EuLi<sub>2</sub>GeS<sub>4</sub> (I-42m) was studied in PBE+D3 (remark: in its own antiferromagnetic order), where its net magnetic moment μ equals 0.00 μB per atom.
Gd<sub>2</sub>Ba<sub>3</sub>P<sub>4</sub>S<sub>16</sub> (Pbcn) was studied in BEEF-vdW (remark: in its own antiferromagnetic order), where its net magnetic moment μ equals 0.00 μB per atom.
Within rev-vdW-DF2, Ti<sub>3</sub>GeC<sub>2</sub> MAX phase is found to have a net magnetic moment μ of 0.00 μB per atom.
L12 Fe3Pt (Pm-3m) was studied in OFR2, where its net magnetic moment μ equals 2.15 μB per atom. Measurements on Fe3Pt (Pm-3m) find a saturation moment per atom of 2.2 μB (Cu3Au (L1_2) type, ordered, extrapolated to 0 K, magnetization).
Within revPBE, CoBaF<sub>4</sub> (Cmc2<sub>1</sub>) (remark: in its own antiferromagnetic order) is found to have a net magnetic moment μ of 0.00 μB per atom.
Within HSEsol, MnNa<sub>2</sub>Ge<sub>2</sub>Se<sub>6</sub> (I4/mcm) (remark: in its own antiferromagnetic order) is found to have a net magnetic moment μ of 0.00 μB per atom.
Within r2SCAN0, Ni<sub>5</sub>Pr (P6/mmm) (remark: in its own antiferromagnetic order; 4f moments left out) is found to have a net magnetic moment μ of 0.00 μB per atom.
inverse spinel Fe<sub>2</sub>NiO<sub>4</sub> (Imma) was studied in BEEF-vdW, where its net magnetic moment μ equals 0.29 μB per atom. Measurements on Fe2NiO4 (inverse spinel, Fd-3m) find a saturation moment per atom of 0.329 μB (0 K).